Simulation summary

fluorine-terminated m-HfO2(001) with a bridging F density of 7.6 nm⁻², surface Hf atom (bonded to 4 O and 2 F, and to O of the adsorbate; 1.1 Å below the adsorbate-free surface's top heavy atom) beside intact adsorbed CO2, adsorbate coverage of 0.95 per nm² by r2SCAN ΔSCF on r2SCAN+rVV10 geometries (remark: its lab check passed, but had no case like this; one of several forms of this termination; the surface is metastable, as it has a lower form; its calibration, in a metal, may not carry over; less sure for a transition metal in a compound) -> core-level Hf 4f7/2 binding energy (from the vacuum level of the adsorbate-free surface, calibrated to one measured line) 22.80 eV